HSE06-D3//r²SCAN+rVV10 run on H₂O₂ adsorbate on Si(111) with a complete Si–H termination layer, coverage 0.87 per nm², reacted: split into 2 × OH (on Si), 1 O-O bond opened (remark: not checked against measurements; other products may be lower) finished: energy change on reactive adsorption of the gas-phase molecule (negative if exothermic) = -4.14 eV
r²SCAN+rVV10 run on ClF₃ adsorption complex on O-terminated TiN(111), with the O overlayer continuing the N sublattice at 1 ML and one third of its atoms bonded to H, coverage 1.08 per nm², reacted: split into Cl (on Ti), 2 × F (on Ti) and HF (with H from the surface, unbound), 3 Cl-F bonds opened (remark: not checked against measurements; an idealized termination) finished: energy change on reactive adsorption of the gas-phase molecule (negative if exothermic) = -10.52 eV